Q: What does r2SCAN+rVV10 give for the band of the O-H stretch of OH bonded to two Hf (one mode per cell) at the reacting site after the step Hf-O-H* + Hf(NMe2)4 → Hf-O-Hf(NMe2)3* + HNMe2 (earlier: HfCl4 binds at O-H and loses Cl as HCl, then H2O replaces the grafted group's Cl with OH, releasing HCl (three times)) on α-cristobalite SiO2(101) surface with 4.9 single silanol groups per nm² (1.6 nm² cell) (remark: such values missed their lab check in r2SCAN+rVV10; the product may have lower forms)?
A: The harm. freq. is 3832 cm-1, the anharmonic vibrational frequency in the Morse approximation is 3644 cm-1 and the harmonic frequency with H replaced by D is 2791 cm-1.